{"compound": "Ni_3 cluster on monolayer MoTe2", "system": "lowest-energy structure found, unreacted with the surface", "method": "r²SCAN+rVV10", "remark": "this method missed its lab check; an atom lies within the surface; includes the cost of raising sunken adatoms to the surface; rests on an intact structure that is metastable against reacting with the surface; the flat form isn't level", "average adatom–adatom binding energy per atom of the cluster, isolated-adatom reference (positive = attractive) [eV]": -0.20, "binding energy of one atom to the rest of the adsorbed cluster, relative to an isolated adatom (positive if bound) [eV]": 0.15}
{"compound": "4-atom silver cluster supported on clean CoSi2(111) with Si-Co-Si trilayer termination", "system": "lowest-energy structure found, unreacted with the surface", "method": "RPBE", "remark": "the same calculation in r2SCAN+rVV10 missed its lab check", "average adatom–adatom binding energy per atom of the cluster, isolated-adatom reference (positive = attractive) [eV]": -0.30, "binding energy of one atom to the rest of the adsorbed cluster, relative to an isolated adatom (positive if bound) [eV]": -0.34, "energy per atom relative to the bulk metal [eV]": -0.06, "binding energy per atom relative to free atoms (positive = bound) [eV]": 2.07, "energy to split into supported clusters of 2 and 2 atoms [eV]": -0.21}
{"compound": "a 4-atom Sn cluster on Ag(111)", "system": "lowest form found, unreacted with the surface", "method": "PBEsol", "remark": "the same calculation in r2SCAN+rVV10 missed its lab check", "average adatom–adatom binding energy per atom of the cluster, isolated-adatom reference (positive = attractive) [eV]": 0.58, "binding energy of one atom to the rest of the adsorbed cluster, relative to an isolated adatom (positive if bound) [eV]": 0.80, "energy to split into supported clusters of 2 and 2 atoms [eV]": 0.98}
{"compound": "In_4 on ML 1T-SnS2", "system": "lowest-energy structure found, unreacted with the surface", "method": "PBEsol", "remark": "the same calculation in r2SCAN+rVV10 missed its lab check", "average adatom–adatom binding energy per atom of the cluster, isolated-adatom reference (positive = attractive) [eV]": -0.17, "binding energy of one atom to the rest of the adsorbed cluster, relative to an isolated adatom (positive if bound) [eV]": -0.25, "binding energy per atom relative to free atoms (positive = bound) [eV]": 2.40, "energy to split into supported clusters of 2 and 2 atoms [eV]": -0.30}
{"compound": "Re_4 cluster on the clean RuAl(110) surface", "system": "lowest-energy structure found, unreacted with the surface", "method": "r²SCAN+rVV10", "remark": "this method missed its lab check; the program warned about an electronic state; the slab's magnetism may be an artefact", "average adatom–adatom binding energy per atom of the cluster, isolated-adatom reference (positive = attractive) [eV]": 0.74, "binding energy of one atom to the rest of the adsorbed cluster, relative to an isolated adatom (positive if bound) [eV]": 1.61, "energy per atom relative to the bulk metal [eV]": 1.59, "binding energy per atom relative to free atoms (positive = bound) [eV]": 6.37, "energy to split into supported clusters of 2 and 2 atoms [eV]": 1.49}
{"compound": "a 2-atom Bi cluster on bare GaAs(110)", "system": "lowest form found, unreacted with the surface", "method": "PBEsol", "remark": "the same calculation in r2SCAN+rVV10 missed its lab check", "average adatom–adatom binding energy per atom of the cluster, isolated-adatom reference (positive = attractive) [eV]": 0.33, "binding energy of one atom to the rest of the adsorbed cluster, relative to an isolated adatom (positive if bound) [eV]": 0.66, "binding energy per atom relative to free atoms (positive = bound) [eV]": 2.46}
{"compound": "Nb_3 cluster on TiN(111) with NH at 100% of the next-layer N sites", "system": "lowest-energy structure found, unreacted with the surface", "method": "PBEsol", "remark": "the same calculation in r2SCAN+rVV10 missed its lab check; rests on an intact structure that is metastable against reacting with the surface; an idealized termination", "average adatom–adatom binding energy per atom of the cluster, isolated-adatom reference (positive = attractive) [eV]": 0.29, "binding energy of one atom to the rest of the adsorbed cluster, relative to an isolated adatom (positive if bound) [eV]": 0.56, "energy per atom relative to the bulk metal [eV]": 1.66}
{"compound": "supported Zn_2 cluster on bare c-TaN(100) with a distorted substrate", "system": "lowest-energy structure found, unreacted with the surface", "method": "r²SCAN+rVV10", "remark": "this method missed its lab check; the slab's magnetism may be an artefact; a soft, vacancy-free slab, unlike the real crystal", "average adatom–adatom binding energy per atom of the cluster, isolated-adatom reference (positive = attractive) [eV]": 0.16, "binding energy of one atom to the rest of the adsorbed cluster, relative to an isolated adatom (positive if bound) [eV]": 0.31, "energy per atom relative to the bulk metal [eV]": 0.72, "binding energy per atom relative to free atoms (positive = bound) [eV]": 0.96}